{"formula": "Cu2MnSiS3Se", "sg": "#8", "xc": "r2SCAN", "formation energy per atom [eV per atom]": -0.7}
{"formula": "TaIrCuIn", "sg": "F-43m", "xc": "PET-OMat-S (machine-learned potential)", "formation energy per atom [eV per atom]": -0.2}
{"formula": "Ir3CuAl3", "sg": "#160", "xc": "PBEsol", "formation energy per atom [eV per atom]": -0.2}
{"formula": "Ba2Ti2SnO8", "sg": "#12", "xc": "r²SCAN+rVV10", "formation energy per atom [eV per atom]": -3.0}
{"formula": "Mo5Co", "sg": "#65", "xc": "MACE-MPA-0 (machine-learned potential)", "formation energy per atom [eV per atom]": 0.1}
{"formula": "Cd4ZnHgSe6", "sg": "P1", "xc": "PBEsol", "formation energy per atom [eV per atom]": -0.5}
{"formula": "BaCaNH", "sg": "#186", "xc": "HSE06", "formation energy per atom [eV per atom]": -0.5}
{"formula": "TiNiAl4", "sg": "#2", "xc": "SevenNet-0 (machine-learned potential)", "formation energy per atom [eV per atom]": -0.4}